Formula; Case; Method; Remark; Result
bare a-Al2O3; "reaction [C4H12NSi]* + MoCl5 → Cl* + [C4H12NSi]MoCl4* at a full inhibitor layer of (dimethylamino)trimethylsilane (bound by SiMe3(NMe2) → SiC4H12N* + CH3*; 0.9 per nm²), 1.11 nm² cell, gas at 10 Pa"; transition-state theory on rev-vdW-DF2//r2SCAN+rVV10; "not checked against measurements; from a constrained structure, not a true saddle; in the adsorbed product the ligand only bridges to the surface; one patch of a glass that a learned potential made; the product can fall back, so it assumes a further step that takes 1 s; the true top may be higher; with estimated vibrations"; "log10 of the net rate per site in s⁻¹, ignoring competing reactions (250 °C) -13.2; log10 of the net rate per site in s⁻¹, ignoring competing reactions (400 °C) -13.4; log10 of the net rate per site in s⁻¹, ignoring competing reactions (550 °C) -13.5"
amorphous Si3N4 with 4.3 NH2 and 4.3 NH per 100 Å² of surface; "reaction [C2H3O2]* + HfCp(OMe)3 → OMe* + [C2H3O2]Hf(C5H5)(OMe)2 (HfCp(OMe)3 = (cyclopentadienyl)trimethoxohafnium) at a full inhibitor layer of acetic acid (bound by AcOH + NH2* → C2H3O2* + NH3; 4.3 per nm²), 1.16 nm² cell, gas at 10 Pa"; transition-state theory on ωB97M-V//r2SCAN+rVV10; "not checked against measurements; a higher saddle may lie on the way; from a constrained structure, not a true saddle; its edge-sharing tetrahedra may be unusually reactive; one patch of a glass that a learned potential made; the by-product is still bonded; the slab has a lower form; with estimated vibrations"; "log10 of the net rate per site in s⁻¹, ignoring competing reactions (150 °C) -11.9; log10 of the net rate per site in s⁻¹, ignoring competing reactions (250 °C) -11.0; log10 of the net rate per site in s⁻¹, ignoring competing reactions (350 °C) -10.3"